When the etch step (*N)2(*NH)SiF + FNO(g) → (*N)2SiF2 + *NH(NO) (FNO breaking the Si-N back bond (to *NH)) on (0001) face of beta-Si3N4 bearing 6.0 fluorine atoms and 6.0 NH groups per square nanometer (computational cell spanning 1.50 nm² in the surface plane) is calculated with rev-vdW-DF2//r2SCAN+rVV10 (remark: not checked against measurements), the adsorption energy before reaction (negative if bound) is -0.30 eV and the reaction energy (from the separated reactants to the product) is 0.87 eV.
When an H atom (neighbours Zn at 1.69 Å (which has 3 O), Ga at 1.70 Å (3 O); nearest O at 2.59 and 2.82 Å) at an O vacancy holding one H (charge 0; as H on metal; the missing O was bonded to 2 Ga and 2 Zn; nearest metals Zn at 1.8 Å, Ga at 2.1 Å, Zn at 2.6 Å, Ga at 2.8 Å and Zn at 3.1 Å) in Ga-Zn-O in the amorphous phase (Ga:Zn at. ratio 1:1) is calculated with LAK on r2SCAN geometries (remark: not checked against measurements; a learned potential made the glass; it may ionize in a larger cell; this form is never the stable one in HSE06), the isotropic ¹H hyperfine coupling is 9.8 MHz, the principal ¹H hyperfine value (smallest in size) is 9.1 MHz, the principal ¹H hyperfine value (middle in size) is 9.3 MHz and the principal ¹H hyperfine value (largest in size) is 10.9 MHz.
When the reaction Ru(PhEt)(chd)* → Ru(cyclo[CH2CHCHCHCHCH])(PhEt)* + H* on Ru(10-15) precovered with 5.9 O per nm² (1.69 nm² cell, PhEt: ethylbenzene, chd: 1,3-cyclohexadiene) is calculated with harmonic transition-state theory on r2SCAN+rVV10//rev-vdW-DF2 (remark: the same calculation in rev-vdW-DF2 missed its lab check on clean surfaces' barriers; a bond is so stretched that an adsorbate may be little more than its pieces; the layer rearranges into a higher form than its reference, and a lower one may exist; the search may have missed a lower arrangement of the layer; may be too fast, as any rise to the separated fragments isn't counted), the log10 of the forward rate constant in s⁻¹ (200 °C) is 10.8, the log10 of the forward rate constant in s⁻¹ (300 °C) is 11.1 and the log10 of the forward rate constant in s⁻¹ (400 °C) is 11.4.
We ran HSE06 ΔSCF on r2SCAN geometries on a Ga atom (neighbours O at 1.88, 1.90, 1.95 and 2.18 Å; H at 1.68 Å; nearest metal In at 3.14 Å; 1.68 Å from the defect) at interstitial H (charge -1; as H on metal; nearest metals Ga at 1.7 Å, In at 1.9 Å, Ga at 3.0 Å, In at 3.2 Å and In at 3.4 Å) in In-Ga-O in the amorphous phase (In:Ga at. ratio 2:1) (remark: not checked against measurements; a learned potential made the glass; the structure isn't a minimum in HSE06; usually not the lowest form at this charge; without the cell's charged background, about 0.2 eV higher per unit of positive charge) and found that its core-level Ga 2p binding-energy shift (relative to its element's mean in the defect-free film) is -0.18 eV.
We ran r2SCAN+rVV10//rev-vdW-DF2 on adsorbed CH3NH2 → adsorbed CH2NH2 + adsorbed H on η2-CuAl(001) with Al/Cu termination, lattice axes labelled so that b < c < a (remark: not checked against measurements) and found that its reaction energy (each species adsorbed separately) is 0.01 eV.
We ran rev-vdW-DF2 on the band of the symmetric Rh-O stretch of O bonded to C and three Rh (mixed with the motion of the slab's own bonds; skeletal bend at Rh bonded to O and 9 Rh; one mode per cell) at the reacting site before the step OMe* → O* + CH3* (earlier: OMe is adsorbed alone) on bare Rh(111) (1.0 nm² cell) (remark: such values missed their lab check in r2SCAN+rVV10) and found that its harmonic wavenumber is 319 cm-1.
We ran r2SCAN on an O atom (neighbours Zn at 2.06 Å (which has 4 O), In at 2.17 Å (5 O), In at 2.18 Å (6 O), In at 2.18 Å (5 O); 3.25 Å from the defect) at an O vacancy (charge 0; the missing O was bonded to 3 In and 1 Zn; nearest metals In at 1.6 Å, Zn at 1.8 Å, In at 2.0 Å, In at 2.9 Å and In at 3.7 Å) in amorphous In-Zn oxide (In:Zn = 2:1) (remark: not checked against measurements; a learned potential made the glass; includes a lasting rearrangement of the glass; with the core hole its sign may differ) and found that its initial-state O 1s binding-energy shift (relative to its element's mean in the defect-free film) is 0.08 eV and its initial-state O 1s binding-energy shift (relative to the same atom without the defect) is 0.53 eV.
When Sn diffusion in the Mo bulk is calculated with PBEsol (remark: the same calculation in r2SCAN missed its lab check), the migration barrier of the pair of substitutional Sn and a vacancy on Mo sites is 1.65 eV.